At the r2SCAN level, the wurtzite-stannite MgCu$_2$SiSe$_4$(120) surface shows a surface energy of 0.26 J m-2.
According to r2SCAN, ZnSi$_2$B$_{12}$ in Pnma has a net spin moment of 0.00 μB per atom.
At the r²SCAN+rVV10 level, AlSiTe in R$\bar{3}$m shows a cell volume per atom of 27.1 Å³/atom.
At the r2SCAN level, Na4Ca4Mn8Sn3Sb5 in Pmm2 shows a net spin moment of 0.00 μB per atom.